Computed values

Formula & Space group & Case & Theory & Remark & Transverse orbital magnetoresistance Δρ/ρ (averaged over three axes, with field times mean free path at 100 T nm) [%] & Transverse orbital magnetoresistance Δρ/ρ (averaged over three axes, with field times mean free path at 1000 T nm) [%] & Longitudinal orbital magnetoresistance Δρ/ρ (averaged over three axes, with field times mean free path at 100 T nm) [%] & Longitudinal orbital magnetoresistance Δρ/ρ (averaged over three axes, with field times mean free path at 1000 T nm) [%] \\
\hline
LiAg2Al & Fm-3m & r2SCAN structure & r²SCAN + Boltzmann transport with a constant mean free path & not checked against measurements & 0.53 & 18 & 0.20 & 8.0 \\
Mo3Re2C & P4132 & r2SCAN structure & r²SCAN + Boltzmann transport with a constant mean free path & not checked against measurements & 4.6 & 88 & 3.0 & 38 \\
CdI2-type titanium(IV) telluride & - & r2SCAN-optimized geometry & LAK + Boltzmann transport with a constant mean free path & not checked against measurements; without dispersion, so weakly bound layers or chains may lie too far apart; the lattice has imaginary phonons at 295 K in one or more functionals & 1.2 & 48 & 0.49 & 13 \\
CaPd5 & P6/mmm & r2SCAN structure & r²SCAN + spin-orbit coupling + Boltzmann transport with a constant mean free path & not checked against measurements & 1.9 & 43 & 0.88 & 18 \\